Calculated properties

gas-phase reaction SnCl2(C2H4) → SnCl2 + C2H4 by PBE0-D3(BJ) (remark: a ligand is only loosely held) -> minimum Sn-C distance to the leaving ligand in the reactant 2.902 Å, maximum Sn-C distance to the leaving ligand in the reactant 3.003 Å, total Wiberg-Mayer bond order to the leaving ligand 0.27, sum of Bader atomic charges over the leaving ligand in the reactant 0.08 e, De (frozen fragment geometries) 43 kJ mol⁻¹